Formula, Symmetry, System, Method, Remark, Result
Al4IrRh, No. 139, "neutral nitrogen interstitial defect (N_i), supercell size: 24 atoms", DFT-PBE, -, greatest distance moved by any host atom 0.254 Å
C15 Co2Hf, -, "neutral missing hafnium atom (VHf), supercell size: 24 atoms", DFT-PBE, -, "near-Fermi-level density of states (DOS, window half-width ≈ 0.4 eV) 1.277 states/eV per atom; near-EF spin polarization -33.43 %; M_tot per cell 11.5 μ_B; highest spin magnetic moment among all atomic sites 1.085 μ_B"
GeSb2Te4, R-3m, "(10-11) surface, 7.6 Å film", DFT-PBEsol, -, "near-Fermi-level density of states (DOS, window half-width ≈ 0.2 eV) 0.495 states/eV per atom"
(110) Al2CoNi surface, No. 123, slab thickness = 9.9 Å, DFT-r2SCAN, -, "near-Fermi-level density of states (DOS, window half-width ≈ 0.2 eV) 0.547 states/eV per atom"
AlAs5GaIn4P, No. 8, -, DFT-PBEsol, -, enthalpy of mixing ΔH_mix from the Cm end members In4Ga2PAs5 and In4Al2PAs5 0.466 meV per atom
ordered GeS0.5Te0.5, No. 6, "antimony dopant on a tellurium site (SbTe), doped with 25% antimony", DFT-PBE, -, unit-cell edge length a 4.306 Å; b-axis lattice constant 3.973 Å; lattice parameter c 5.891 Å; avg. dopant–NN distance (6 neighbors) 2.914 Å; change in average atomic volume -3.548 %
ordered Hg0.2Zn0.8Se0.4S0.2Te0.4, No. 160, -, PBE+D3, -, computed E_gap 0.0 eV
MgZnGe2O6, R3, -, DFT (LDA), -, me* 0.28 m_e
(001) orthorhombic Bi2Se3 surface, No. 62, slab thickness = 17.1 Å, vdW-DF2, -, valence band maximum below the vacuum level 5.5 eV
half-Heusler PtSbSc, No. 216, -, DFT-PBE, -, me* 1.13 m_e
(010) N3NbZr2 surface, No. 71, slab thickness = 4.5 Å, DFT-PBEsol, doubtful: it includes the strain energy of another functional's geometry, surface energy per unit area 1.6 J m⁻²
GeSbScTe4, No. 160, "neutral scandium on the antimony site (ScSb), supercell size: 28 atoms", r2SCAN+rVV10, doubtful, "near-Fermi-level density of states (DOS, window half-width ≈ 0.4 eV) 0.153 states/eV per atom"